Simulation summary

r2SCAN run on Br6 Hf1 K2 (C2/m, monoclinic) finished: theoretical band gap = 3.69 eV
r2SCAN run on Hf1 N4 Ti2 Zr1 (Cmmm, orthorhombic) finished: volume = 10.8 Å³/atom